Computed values

| crystal | theory | remark | near-Fermi-level density of states (DOS, window half-width ≈ 0.2 eV) [states/eV per atom] |
|---|---|---|---|
| rhombohedral perovskite lanthanum cobaltate | DFT (PBEsol) | doubtful | 0.477 |